ScAu (Pm-3m), (110) surface, ending in ScAu over ScAu; DFT-r2SCAN; vacuum work function: 3.70 eV
(101)-oriented HfTi2Ni4Sb4 surface (I-42m), outermost layer Sb, subsurface Ni; DFT-r2SCAN; vacuum work function: 4.56 eV